Within HSE06 hybrid DFT, In2Al2BAs2P3 (Cm) is found to have a mixing enthalpy with respect to Cm In2Al2BP5 and Cm In2Al2BAs5 of -13.18 meV per atom.